First-principles data

Formula & Space group & Case & Method & Remark & Formation energy [eV] \\
\hline
ReO3-type aluminum trifluoride & - & V$_{\mathrm{Al}}^{0}$ center, Al-rich limit, 32-atom supercell & DFT (r2SCAN) & - & 19.73 \\
InGa$_{2}$AlO$_{6}$ & Cm, No. 8 & V$_{\mathrm{Ga}}^{0}$ center (site 1 of 2), 30-atom cell, μ$_{i}$ = μ$_{i}$(pure element) & DFT-PBE & doubtful: it includes the strain energy of another functional's geometry & 8.86 \\
ordered Hf$_{0.5}$Ti$_{0.5}$O$_{2}$ & P2$_{1}$/m, No. 11 & V$_{\mathrm{Ti}}^{0}$ center, 24-atom cell, μ$_{i}$ = μ$_{i}$(pure element) & DFT (r2SCAN) & - & 13.36 \\
Zr$_{3}$GeO$_{8}$ & Cmmm, No. 65 & V$_{\mathrm{Zr}}^{0}$ center (site 1 of 2), 24-atom cell, μ$_{i}$ = μ$_{i}$(pure element) & DFT (r2SCAN) & - & 16.82 \\
Bi3SbTe6 & - & neutral Te vacancy (site 1 of 6) in a sheet, 20-atom cell, from the pure elements & PBEsol+D3 & doubtful: it includes the strain energy of another functional's geometry & 1.41 \\
YSc2InN4 & C2/m & neutral In vacancy, 32-atom cell, from the pure elements & DFT-PBE & - & 4.14 \\
In$_{2}$AlN$_{3}$ & Cm, No. 8 & V$_{\mathrm{N}}^{0}$ center (site 3 of 6), 24-atom cell, μ$_{i}$ = μ$_{i}$(pure element) & PBE+D3 & doubtful: it includes the strain energy of another functional's geometry & 3.00 \\
SnGeSeTe & R3m, No. 160 & Sn$_{\mathrm{Ge}}^{0}$ center, 28-atom cell, μ$_{i}$ = μ$_{i}$(pure element) & DFT-PBEsol & doubtful & -0.30 \\
YSc$_{5}$In$_{2}$N$_{8}$ & R3m, No. 160 & Cu$_{\mathrm{i}}^{0}$ center, 48-atom cell, μ$_{i}$ = μ$_{i}$(pure element) & PET-OMat-S+D3(BJ) (machine-learned potential) & - & 4.25 \\
LiBr & I4/mmm & neutral Li vacancy, under +2% of biaxial strain in the (001) plane, 32-atom cell, Br-rich & DFT (LDA) & - & 0.47 \\
Cd$_{6}$Se$_{5}$Te & P1, No. 1 & V$_{\mathrm{Se}}^{0}$ center (site 3 of 5), 24-atom cell, μ$_{i}$ = μ$_{i}$(pure element) & DFT (r2SCAN) & - & 2.93 \\
ordered In$_{0.5}$Ga$_{0.5}$Se & - & V$_{\mathrm{Se}}^{0}$ center (next to 1 Ga and 2 In) in a sheet, 48-atom cell, μ$_{i}$ = μ$_{i}$(pure element) & MACE-MPA-0 (machine-learned potential) & - & 1.89 \\
tetragonal iron monotelluride & - & Fe$_{\mathrm{Te}}^{0}$ center, Te-rich limit, 32-atom supercell & PET-OMat-S (machine-learned potential) & doubtful: it includes the strain energy of another functional's geometry & 2.64 \\
sulvanite copper niobium sulfide & - & Cu$_{\mathrm{Nb}}^{0}$ center, 32-atom cell, μ$_{i}$ = μ$_{i}$(pure element) & MACE-MPA-0 (machine-learned potential) & - & 4.25 \\
ordered GaTe$_{0.5}$Se$_{0.5}$ & P-6m2, No. 187 & Li$_{\mathrm{i}}^{0}$ center, 32-atom cell, μ$_{i}$ = μ$_{i}$(pure element) & DFT (LDA) & doubtful: it includes the strain energy of another functional's geometry & -0.86 \\
antimonselite (antimony(III) selenide) & - & V$_{\mathrm{Sb}}^{0}$ center (6-fold site), Sb-rich limit, 40-atom supercell & PBE+D3(BJ) & - & 2.73 \\
InGaMgO$_{4}$ & R3m, No. 160 & V$_{\mathrm{Ga}}^{0}$ center, 28-atom cell, μ$_{i}$ = μ$_{i}$(pure element) & DFT (LDA) & - & 9.72 \\
HfZr2SnS8 & C2/m & neutral S vacancy (next to 1 Hf, 1 Sn and 1 Zr), 24-atom cell, from the pure elements & DFT-PBE & - & 1.16 \\
Li$_{4}$NF & I4$_{1}$/a, No. 88 & V$_{\mathrm{F}}^{0}$ center, 24-atom cell, μ$_{i}$ = μ$_{i}$(pure element) & PBE+D3(BJ) & doubtful: it includes the strain energy of another functional's geometry & 6.30 \\
CaCu5-type YCu$_{5}$ & P6/mmm, No. 191 & V$_{\mathrm{Cu}}^{0}$ center (8-fold site), Cu-rich limit, 36-atom supercell & PET-MAD-S 1.6 (machine-learned potential) & - & 1.31 \\
SnGe$_{2}$SeTe$_{2}$ & P3m1, No. 156 & V$_{\mathrm{Sn}}^{0}$ center, 24-atom cell, μ$_{i}$ = μ$_{i}$(pure element) & rSCAN & doubtful: it includes the strain energy of another functional's geometry & 0.86 \\
In$_{2}$GaSe$_{4}$ & - & V$_{\mathrm{Se}}^{0}$ center (next to 1 Ga) in a sheet, 28-atom cell, μ$_{i}$ = μ$_{i}$(pure element) & DFT-PBEsol & - & 0.60 \\
Sc2ZnS4 & Fd-3m & neutral S vacancy, 28-atom cell, from the pure elements & PET-OMat-S (machine-learned potential) & - & 3.49 \\
W$_{3}$MoSSe$_{7}$ & P3m1, No. 156 & S$_{\mathrm{Se}}^{0}$ center (site 7 of 7), 36-atom cell, μ$_{i}$ = μ$_{i}$(pure element) & DFT-PBE & doubtful: it includes the strain energy of another functional's geometry & -0.41 \\